1. HfZrO4 (Pc), magnesium substitutional on hafnium (MgHf), net spin 1 μB at charge +1 and 0 μB at charge 0, in a metastable form at charge 0: DD-r²SCAN (remark: the same atoms are lower as another defect) (0/1+) CTL above the VBM 1.21 eV, (0/1+) CTL below the CBM 5.12 eV
2. Ni substitutional at the W site of freestanding single-layer 2H-WS2: HSE (remark: such values missed their lab check) (0/1+) CTL above the VBM 0.34 eV, (0/1+) CTL below the CBM 2.02 eV, (+1/0) transition level referenced to vacuum -5.77 eV, (1-/0) CTL above the VBM 1.34 eV, (1-/0) CTL below the CBM 1.02 eV, (0/-1) transition level referenced to vacuum -4.78 eV